Within r2SCAN ΔSCF on r2SCAN+rVV10 geometries, a surface As atom (bonded to Ga and 2 In, and to Si of the adsorbate; 0.4 Å below the adsorbate-free surface's top heavy atom) beside reacted SiH2I2 (split into H2ISi (on As) and I (on In)) on pristine In0.5Ga0.5As(110) (coverage 0.69 per nm²) (remark: its lab check passed, but had no case like this; the alloy is an ordered stand-in; other products may be lower) is found to have a core-level As 3d5/2 binding-energy shift (relative to the substrate's own line) of 0.52 eV, an initial-state part of the As 3d5/2 shift (relative to the substrate's own line) of 0.29 eV and a final-state (screening) part of the As 3d5/2 shift (relative to the substrate's own line) of 0.23 eV.
Within r2SCAN ΔSCF on r2SCAN+rVV10 geometries, an As atom (bonded to 3 H, and to W of the surface) of intact adsorbed AsH3 on bare W(110) slab (coverage 0.88 per nm²) (remark: not checked against measurements; at best metastable, as a reacted form is lower) is found to have a core-level As 3d5/2 binding-energy shift (relative to As bonded to 3 H in gaseous AsH3, after adding the adsorbate-free surface's work function) of -1.60 eV, an initial-state part of the As 3d5/2 shift (relative to As bonded to 3 H in gaseous AsH3, after adding the adsorbate-free surface's work function) of 1.68 eV and a final-state (screening) part of the As 3d5/2 shift (relative to As bonded to 3 H in gaseous AsH3, after adding the adsorbate-free surface's work function) of -3.28 eV.